Compound	Symmetry	System	Theory	Remark	Result
2H-stannic sulfide	-	Sn interstitial (Sn_i)	DD-RSH-CAM	further charges may be stable	(2+/4+) CTL above the VBM 1.27 eV; (2+/4+) CTL below the CBM 1.42 eV; (0/2+) CTL above the VBM 2.23 eV; (0/2+) CTL below the CBM 0.47 eV
monoclinic HfO2	P21/c	S on O's site, site 4e at 0.43 0.17 0.66, in the growth that favours it most	r2SCAN with HSE06 band edges	further charges may be stable	defect formation energy at mid-gap 2.17 eV
HfS3	P21/m	P on S's site, site 2e at 0.03 0.25 0.83	DFT-HSE06	-	(2+/3+) CTL above the VBM 0.37 eV; (2+/3+) CTL below the CBM 1.61 eV; (+/2+) CTL above the VBM 0.39 eV; (+/2+) CTL below the CBM 1.58 eV; (0/+) CTL above the VBM 1.15 eV; donor ionization energy (0/+) 0.82 eV
ZnBeTe2	Pmn21	Zn on Te's site, site 2a at 0 0.1 0.38	r2SCAN+rVV10 with HSE06 band edges	-	number of unpaired electrons in the +2 charge state 0.00; number of unpaired electrons in the +1 charge state 1; number of unpaired electrons in the 0 charge state 0.00; number of unpaired electrons in the -1 charge state 1; number of unpaired electrons in the -2 charge state 0.00
Ta4MoC4	I4/m, #87	(1 1 0)-oriented surface, top layer TaC, then TaC and TaC	DFT-r2SCAN	-	workfunction 3.53 eV
tetrapotassium diphosphate	P6_3/mmc, #194	(10-10)-oriented surface, top layer a half layer of K, then 4 O	DFT-r2SCAN	-	E − E_VBM of occupied surface states 0.23 eV; mean tensile surface stress (τ11 + τ22)/2 0.7 N/m
wurtzite-derived Mg2SbN3	Cmc21	Sb vacancy	DFT-HSE06	-	(2+/3+) CTL above the VBM 0.48 eV; (2+/3+) CTL below the CBM 2.22 eV; (+/2+) CTL above the VBM 0.79 eV; (+/2+) CTL below the CBM 1.91 eV; (-/+) CTL above the VBM 2.28 eV; (-/+) CTL below the CBM 0.42 eV
Ba5Sb3F	I4/mcm, #140	diffusion of interstitial Ba, ion charge: 2, path: the easiest that leads in all three directions	r2SCAN+rVV10 on a learned potential's paths	-	migration energy for three-dimensional diffusion 0.22 eV